lone Ta ad-atom on Cu(111) / r2SCAN+rVV10 / closest Cu separation at the diffusion saddle point (lowest-barrier hop) 2.42 Å / transition-state height above the clean surface's topmost atom, for the lowest-barrier hop 1.84 Å / net Bader charge at the saddle point of the lowest-energy hopping path 0.64 e / absolute Hirshfeld spin moment of the adatom at the saddle point of the easiest hop 2.04 μB